Simulation summary

PBEsol ΔSCF on r2SCAN+rVV10 geometries run on amorphous SiO2 with 4.1 OH per nm², C atom (in a molecule with no bond to the surface; bonded to N and 2 C; C-N 1.36 Å, C-C 1.39 to 1.41 Å) of intact adsorbed benzotriazole, coverage 0.69 per nm² (remark: its lab check passed, but had no case like this; one small patch, and a learned potential made the glass; the surface is metastable, as it has a lower form) finished: core-level C 1s binding energy (from the vacuum level of the adsorbate-free surface, calibrated to one measured line) = 291.58 eV